According to TASK on r²SCAN geometries, β-Ga2O3 (C2/m) with substitutional Ta_Ga at a concentration of 1.6×10²¹ cm⁻³ (4.17% of Ga sites) (dopants: neutral and periodic, site neighbors: 6 O, lattice: undoped r2SCAN, SOC: off) (remark: not checked against measurements; the band is ill-defined, so it's taken as rigid; dopant states pin the Fermi level, so the carrier count is an estimate) has an EF relative to the CB edge of 1.088 eV.

According to transition-state theory on HSE06-D3(BJ)//r²SCAN+rVV10, tricarbonyl(trimethylenemethane)ruthenium adsorbed on a full inhibitor layer of acetic acid (bound by AcOH + OH* → C2H3O2* + H2O; 3.9 per nm²) on amorphous Ta2O5 with 4.7 OH per 100 Å² of surface (surface cell area 1.27 nm²) (remark: not checked against measurements; one patch of a glass that a learned potential made; the slab has a lower form; with estimated vibrations) has an Arrhenius activation energy of molecular desorption at 250 °C of 0.78 eV, a log10(k_des/s⁻¹) for molecular desorption at 150 °C of 8.3, a log10(k_des/s⁻¹) for molecular desorption at 250 °C of 10.1 and a log10(k_des/s⁻¹) for molecular desorption at 350 °C of 11.3.

At the CCSD(T)//ωB97X-D3(BJ) level, the gas-phase ion-pair formation e⁻ + n-C5H12 → nPr⁺ (rearranged) + C2H5⁻ + e⁻ (parent molecule: pentane) (remark: not checked against measurements) shows an Eth (thermochemical, 0 K) of 11.23 eV.

According to HSE06 ΔSCF on r²SCAN geometries, a hydroxyl's O at an O vacancy holding two H (charge +2) in amorphous InGaZnO_x (In/Ga/Zn molar ratio 3/1/1) (remark: a learned potential made the glass) has a 1σ width of the O 1s core-level shift (CLS) distribution for 4 sites of 0.66 eV.